Simulation summary

At the HSE06 hybrid DFT level, iron at an interstitial site in zircon-type hafnium(IV) silicate shows a minimum Fe–O interatomic distance in charge state +3 of 1.90 Å, a minimum Fe–O interatomic distance in charge state +2 of 1.97 Å, a minimum Fe–O interatomic distance in charge state +1 of 1.99 Å, a minimum Fe–O interatomic distance in charge state 0 of 2.01 Å, a minimum Fe–O interatomic distance in charge state -1 of 1.94 Å and a minimum Fe–O interatomic distance in charge state -2 of 1.95 Å.

According to DD-RSH-CAM, an iron-for-zirconium substitution in HfZrO$_{4}$ (hafnium zirconate) in P-1 (an ordered alloy) (remark: this charge state isn't settled) has a minimum Fe–O interatomic distance in charge state +4 of 1.88 Å, a Δr(Fe) from the lattice site, q = +4 of 0.38 Å, a minimum Fe–O interatomic distance in charge state +2 of 1.89 Å, a Δr(Fe) from the lattice site, q = +2 of 0.44 Å, a minimum Fe–O interatomic distance in charge state 0 of 2.00 Å and a Δr(Fe) from the lattice site, q = 0 of 0.14 Å.